DFT results

CaF2 (calcium fluoride) in Fm-3m, No. 225, In at the Ca position (In_Ca) by DD-RSH-CAM (remark: a charge may not be stable; the host's gap may be too wide; this method missed its lab check) -> (3-/4-) defect level above the top of the valence band 12.36 eV, (3-/4-) defect level below the bottom of the conduction band 0.98 eV
AlN(0001), with NH2 on three in four of the top Al atoms and NH3 on the rest, reaction Ru(dmbd)(CO)3 → Ru(dmbd)(CO)2* + CO (Ru(dmbd)(CO)3 = tricarbonyl(2,3-dimethylbutadiene)ruthenium), 1.00 nm² cell, gas at 10 Pa by transition-state theory on rev-vdW-DF2//r2SCAN+rVV10 (remark: not checked against measurements; the polar slab has an unscreened field) -> activation energy from the local Arrhenius slope for gaseous product desorption at 250 °C 0.11 eV, base-10 logarithm of the product desorption rate constant in s⁻¹ at 250 °C 12.7